Computed values

formula & case & method & remark & imaginary wavenumber of F with the host held fixed, lowest of its three modes [cm^-1] & median of the three fluorine vibration frequencies in the frozen-host approximation [cm^-1] & F vib. freq. (highest of 3, fixed host) [cm^-1] \\
\hline
an extra F atom in amorphous Ir45Ta55 & in one cell, at the highest saddle of the easiest endless path, with nearby atoms Ta 2.03, Ta 2.12, Ta 2.15, Ta 2.40 Å away & DFT-r2SCAN & a learned potential made the glass & 50 & 416 & 510 \\